{"formula": "ScAs (100) deposited on Fe3O4 (100)", "xc": "r2SCAN+rVV10", "interfacial work of separation [J m-2]": 0.97, "shortest film–substrate distance [Å]": 2.63, "Φ(film) − Φ(substrate) [eV]": 0.42}
{"formula": "Pm-3m TiRu(100) on Pa-3 CuS2(100)", "xc": "r2SCAN+rVV10", "interfacial work of separation [J m-2]": 4.80, "shortest film–substrate distance [Å]": 2.32, "Φ(film) − Φ(substrate) [eV]": -1.47}